rev-vdW-DF2 predicts that the reaction AlH(EtCp)* → Al(EtCp)* + H* on Al-terminated Ni2Al3(10-11) has a breaking Al-H bond distance at the TS of 2.70 Å, an imaginary frequency of the transition state (magnitude, rigid slab) of 36 cm-1, a Bader charge on the adsorbate in the transition state (net) of -0.77 e and a zero-point energy contribution to the forward activation barrier of -0.03 eV. rev-vdW-DF2 predicts that the reaction AlH3(N(CH3)3)* → AlH2(N(CH3)3)* + H* on Al/Ni-terminated NiAl(110) precovered with 3.2 PF3 per nm² (periodic surface cell of 0.94 square nanometres) has a breaking Al-H bond distance at the TS of 2.18 Å, an imaginary frequency of the transition state (magnitude, rigid slab) of 214 cm-1, a Bader charge on the adsorbate in the transition state (net) of 0.34 e and a zero-point energy contribution to the forward activation barrier of -0.04 eV.